First-principles data

* LuO3 (No. 63), +2% biaxial strain in the (001) plane, other dimensions held: r2SCAN meta-GGA mean distance to the nearest neighbour 1.763 Å, shortest distance from Lu to its first shell of neighbours 2.198 Å, longest distance from Lu to its first shell of neighbours 2.199 Å
* Ti5Pt3 (No. 229), on the lattice of Ti5Rh3: r2SCAN meta-GGA mean distance to the nearest neighbour 2.687 Å, mean distance from the Pt site to its 8 nearest neighbours 2.687 Å